baddeleyite (zirconium(IV) oxide), La–Nb defect pair (La(Zr)–Nb(Zr)), charge 0, atom: O with 1 Nb at 1.94 Å and 2 Zr at 2.15 to 2.21 Å, 1.9 Å from the defect | r2SCAN ΔSCF (remark: such values missed their lab check) | O 1s core-level shift relative to the same site in the perfect crystal: 0.43 eV | O 1s core-level shift with respect to the site-averaged pristine bulk value: 0.20 eV | initial-state O 1s binding-energy shift with respect to the corresponding site in the pristine crystal: 0.59 eV | final-state contribution to the O 1s core-level shift relative to the same site in the perfect crystal: -0.16 eV
ferroelectric orthorhombic hafnium(IV) oxide, Mg-for-Hf substitution (Mg(Hf)), charge -1, spin 1/2, about C1 symmetry, nucleus: O with 3 Hf at 2.02 to 2.21 Å, 2.6 Å from the atom with the most spin | PBEsol on HSE06 geometries (remark: this charge is never the stable one; the electron may be partly the host's own) | Fermi contact hyperfine coupling a_iso of ¹⁷O: -8.60 MHz | ¹⁷O anisotropic hfi parameter (A∥ − a)/2: -16.8 MHz | electric quadrupole interaction constant eQV_zz/h of O-17: 1.79 MHz | net unpaired spin inside the atomic Voronoi polyhedron: 0.106 electrons
α-cristobalite SiO2(101) with 4.9 single silanols per nm², reaction O-VO(OiPr)2* → O-VHO(OiPr)* + Me2C=O (β-hydride elimination; following O-H* + VO(OiPr)3 → O-VO(OiPr)2* + iPrOH; the grafted V is bonded to one O of the surface), 1.63 nm² cell | transition-state theory on ωB97M-V//r2SCAN+rVV10 (remark: not checked against measurements; the products lie above the transition state) | log k (base 10, s⁻¹), 100 °C: -10.7 | log k (base 10, s⁻¹), 200 °C: -5.7 | log k (base 10, s⁻¹), 300 °C: -2.4 | log k (base 10, s⁻¹), 400 °C: -0.1
amorphous indium gallium oxide with an atomic In:Ga ratio of 2:1, O atom (of a hydroxyl; neighbours Ga at 1.86 Å (which has 5 O), In at 2.16 Å (5 O); H at 1.026 Å; 1.03 Å from the defect) at interstitial H (charge +1; as a hydroxyl; nearest metals In at 2.3 Å, Ga at 2.4 Å, Ga at 2.7 Å, In at 3.0 Å and In at 3.2 Å), 1 eV broadening, energy scale calibrated to ZnO's measured peak | r2SCAN with a full core hole (remark: not checked against measurements; a learned potential made the glass) | X-ray absorption cross-section σ at O K-edge peak 1 of 2: 0.70 Mb | cross section at the 2nd of 2 maxima in the O K-edge NEXAFS: 1.57 Mb
SiHI2 adsorbed on Si/Ti-terminated C54-TiSi2(131) (axes a < b < c) | r2SCAN+rVV10//rev-vdW-DF2 (remark: the same calculation in rev-vdW-DF2 missed its lab check; some starts fell apart, so it may be short-lived) | formation energy referenced to gas-phase HI, SiH₄ and H₂: -3.91 eV
gas-phase dissociative ionization e⁻ + ScCl2(OtBu) → ScCl(OtBu) + Cl⁺ + 2 e⁻ | ωB97M-V//ωB97X-D3(BJ) (remark: not checked against measurements) | thermochemical threshold at 0 K: 18.23 eV
amorphous In-Zn oxide (In:Zn = 1:2), O atom (bonded to 3 In and 2 Zn; 3.30 Å from the defect) at an O vacancy with one H 2.4 Å away (charge -1; as H on metal; the missing O was bonded to 2 In and 2 Zn; the metals nearest to the vacant site are In at 1.8 Å, Zn at 2.2 Å, In at 2.4 Å, Zn at 2.4 Å and Zn at 3.5 Å) | r2SCAN (remark: such values missed their lab check; a learned potential made the glass; it may ionize in a larger cell; metals trap two of the electrons, and in HSE06 such forms are almost never as stable as charge +1) | nuclear quadrupole coupling constant C_Q of ¹⁷O: 1.22 MHz | EFG tensor asymmetry: 0.38
gaseous MnCp(CO)(PF3), name: carbonyl(cyclopentadienyl)(trifluorophosphine)manganese | G0W0@ωB97X-D3(BJ)//ωB97X-D3(BJ) (remark: not checked against measurements; a ground state's spin is unsure) | ionization energy of occupied level 7, counted from the highest, degenerate levels grouped: 9.2 eV | ionization energy of occupied level 8, counted from the highest, degenerate levels grouped: 9.5 eV | ionization energy of occupied level 9, counted from the highest, degenerate levels grouped: 10.0 eV | ionization energy of occupied level 10, counted from the highest, degenerate levels grouped: 12.3 eV | ionization energy of occupied level 11, counted from the highest, degenerate levels grouped: 13.5 eV | ionization energy of occupied level 12, counted from the highest, degenerate levels grouped: 14.1 eV